Simulation summary

LaInTeO6 [P-31c]
functional: DFT-r2SCAN
main component Vzz of the EFG tensor at La: -5.37 ×10²¹ V/m²
quadrupole asymmetry parameter for lanthanum: 0.00
magnitude of the La quadrupole coupling constant: 26.8 MHz
highest La NQR frequency: 5.74 MHz
main component Vzz of the EFG tensor at In: 6.73 ×10²¹ V/m²
quadrupole asymmetry parameter for indium: 0.00

MnFe15 [Pm-3m]
functional: DFT-r2SCAN
main component Vzz of the EFG tensor at Mn: 0.00 ×10²¹ V/m²